Simulation summary

Q: What does DFT-PBE give for Li₂NbBiO₆ in R3 (ordered, space group R3, 23% unlike pairs) (remark: doubtful: it includes the strain energy of another functional's geometry)?
A: The ΔHf is -1.75 eV per atom.

Task: estimate the MACE-MPA-0 (machine-learned potential) result for TiWMoNi in F4̄3m.
Answer: ΔHf -0.07 eV per atom

Q: What does DFT (LDA) give for Ta₂WMoP₄ in P3m1 (remark: doubtful: it includes the strain energy of another functional's geometry)?
A: The ΔHf is -0.81 eV per atom.

Q: What does RPBE+D3 give for BP in R-3m?
A: The ΔHf is -0.39 eV per atom.
In experiments on BP (cubic, F-43m), the formation enthalpy is -29 kcal/mol (295 K, from violet phosphorus).

Task: estimate the DFT-r2SCAN result for MoCoSi in P6̄2m (remark: doubtful: it includes the strain energy of another functional's geometry).
Answer: ΔHf -0.35 eV per atom

Q: What does DFT-PBE give for LiNaTa2O6 in R3?
A: The ΔHf is -2.68 eV per atom.

Q: What does PET-OMat-S (machine-learned potential) give for In₆AlSb₂As₅ in Cm?
A: The ΔHf is -0.21 eV per atom.

Q: What does r²SCAN+rVV10 give for HfN in P63/mmc (started as NiAs type) (remark: doubtful: it includes the strain energy of another functional's geometry)?
A: The ΔHf is -1.70 eV per atom.
Experiment gives HfN (B1, Fm-3m) a formation enthalpy of -88.2 kcal/mol (298 K).